DFT results

InSnS<sub>3</sub> (C2/m, #12) was studied in rev-vdW-DF2, where its electron effective mass equals 0.26 m_e.
Pb<sub>3</sub>Hg<sub>2</sub>S<sub>4</sub>Se (I-4m2, #119) was studied in v2-sregTM, where its electron effective mass equals 0.66 m_e.
Within r²SCAN, InGaAl8As4P6 (Pm) (-1.5% biaxial strain in the (001) plane) (remark: doubtful) is found to have an electron effective mass of 0.34 m_e.
Within optB88-vdW, Ba<sub>2</sub>SrTi<sub>3</sub>O<sub>9</sub> (Cm, #8) ([001], [100] shear strain component = +3%) is found to have an electron effective mass of 0.89 m_e.
C<sub>12</sub>H<sub>12</sub>F<sub>4</sub>CuN<sub>2</sub> (P-1, #2) was studied in r2SCAN+D3(BJ) (remark: doubtful), where its electron effective mass equals 1.72 m_e.
Within HSE06, LiTiPtGa (F-43m, #216) is found to have an electron effective mass of 3.82 m_e.
wurtzite-stannite Cu<sub>2</sub>ZnSiS<sub>4</sub> was studied in r²SCAN, where its electron effective mass equals 0.26 m_e.
Rb<sub>2</sub>PdS<sub>2</sub> (Cmc2<sub>1</sub>, #36) was studied in OFR2, where its electron effective mass equals 0.82 m_e.
Within rev-vdW-DF2, InSbSe (Cm, #8) is found to have an electron effective mass of 0.26 m_e.
Within r²SCAN, PbSnZnSe<sub>3</sub> (P3m1, #156) (remark: doubtful: it relaxed to a cell whose proportions differ from the given one's by over 8%) is found to have an electron effective mass of 0.30 m_e.
Within GGA-PBEsol, TiRhCoGe (R3m) (+1.6% biaxial strain in the (0001) plane) (remark: doubtful) is found to have an electron effective mass of 3.81 m_e.
PbBi2Te2Se2 (P2/m) (-3% uniaxial strain along [100]) was studied in r2SCAN+rVV10, where its electron effective mass equals 0.25 m_e.